DFT results

| Formula | Theory | Remark | Result |
|---|---|---|---|
| CaNb on amorphous HfO2 | r²SCAN | a learned potential made the glass; this method failed a lab check: effective work function on HfO₂ | effective work function 3.24 eV |
| OsRu/alumina | r²SCAN | a learned potential made the glass; this method failed a lab check: effective work function on HfO₂ | effective work function 4.63 eV |
| Ga$_3$Be/zirconia | r²SCAN | a learned potential made the glass; this method failed a lab check: effective work function on HfO₂ | effective work function 3.92 eV |
| indium/zirconia | r²SCAN | a learned potential made the glass; this method failed a lab check: effective work function on HfO₂ | effective work function 4.00 eV |
| Be$_3$Hf/alumina | r²SCAN | a learned potential made the glass; this method failed a lab check: effective work function on HfO₂ | effective work function 3.74 eV |
| MoNi/zirconia | r²SCAN | a learned potential made the glass; this method failed a lab check: effective work function on HfO₂ | effective work function 4.20 eV |
| Al$_3$Pt/hafnium oxide | r²SCAN | a learned potential made the glass; this method failed a lab check: effective work function on HfO₂ | effective work function 3.47 eV |
| strontium/zirconia | r²SCAN | a learned potential made the glass; this method failed a lab check: effective work function on HfO₂ | effective work function 3.56 eV |
| BiCa on amorphous Al2O3 | r²SCAN | a learned potential made the glass; this method failed a lab check: effective work function on HfO₂ | effective work function 3.48 eV |
| Lu3Ti on amorphous ZrO2 | r²SCAN | a learned potential made the glass; this method failed a lab check: effective work function on HfO₂ | effective work function 3.59 eV |
| Hf$_3$Y/hafnium oxide | r²SCAN | a learned potential made the glass; this method failed a lab check: effective work function on HfO₂ | effective work function 3.34 eV |
| Pt$_3$Co/silica | r²SCAN | a learned potential made the glass | effective work function 5.08 eV; work function of the parted electrode 5.37 eV; unrelaxed work of separation 0.373 J/m² |
| Ta$_3$Lu/silica | r²SCAN | a learned potential made the glass | effective work function 3.45 eV; work function of the parted electrode 3.04 eV; unrelaxed work of separation 2.92 J/m² |
| titanium trialuminide/hafnium oxide | r²SCAN | a learned potential made the glass; this method failed a lab check: effective work function on HfO₂ | effective work function 3.50 eV |
| InTi/silica | r²SCAN | a learned potential made the glass | effective work function 4.15 eV; work function of the parted electrode 4.18 eV; unrelaxed work of separation 0.295 J/m² |
| lanthanum/silica | r²SCAN | a learned potential made the glass | effective work function 3.22 eV; work function of the parted electrode 2.75 eV |
| La$_3$Ta/alumina | r²SCAN | a learned potential made the glass; this method failed a lab check: effective work function on HfO₂ | effective work function 3.44 eV |
| W$_3$Ti/hafnium oxide | r²SCAN | a learned potential made the glass; this method failed a lab check: effective work function on HfO₂ | effective work function 3.80 eV |
| Mo$_3$Hf/zirconia | r²SCAN | a learned potential made the glass; this method failed a lab check: effective work function on HfO₂ | effective work function 3.92 eV |
| Ni$_3$Be/silica | r²SCAN | a learned potential made the glass | effective work function 4.22 eV; work function of the parted electrode 4.53 eV; unrelaxed work of separation 0.781 J/m² |
| Co$_3$Ru/zirconia | r²SCAN | a learned potential made the glass; this method failed a lab check: effective work function on HfO₂ | effective work function 4.50 eV |
| Ni on amorphous HfO2 | r²SCAN | a learned potential made the glass; this method failed a lab check: effective work function on HfO₂ | effective work function 4.21 eV |
| Sr$_3$Ir/zirconia | r²SCAN | a learned potential made the glass; this method failed a lab check: effective work function on HfO₂ | effective work function 3.52 eV |
| BaMo/alumina | r²SCAN | a learned potential made the glass; this method failed a lab check: effective work function on HfO₂ | effective work function 3.22 eV |
| V$_3$Hf/zirconia | r²SCAN | a learned potential made the glass; this method failed a lab check: effective work function on HfO₂ | effective work function 3.73 eV |
| BeFe/silica | r²SCAN | a learned potential made the glass | effective work function 3.91 eV; work function of the parted electrode 4.28 eV; unrelaxed work of separation 1.02 J/m² |
| Mg$_3$La/zirconia | r²SCAN | a learned potential made the glass; this method failed a lab check: effective work function on HfO₂ | effective work function 3.55 eV |
| Ti$_3$Cu/zirconia | r²SCAN | a learned potential made the glass; this method failed a lab check: effective work function on HfO₂ | effective work function 3.81 eV |
| AgTi on amorphous HfO2 | r²SCAN | a learned potential made the glass; this method failed a lab check: effective work function on HfO₂ | effective work function 3.60 eV |
| Pt$_3$Os/hafnium silicate | r²SCAN | a learned potential made the glass; this method failed a lab check: effective work function on HfO₂ | effective work function 5.16 eV |
| nickel antimonide/silica | r²SCAN | a learned potential made the glass | effective work function 4.58 eV; work function of the parted electrode 4.51 eV; unrelaxed work of separation 0.058 J/m² |
| NbPt/zirconia | r²SCAN | a learned potential made the glass; this method failed a lab check: effective work function on HfO₂ | effective work function 4.14 eV |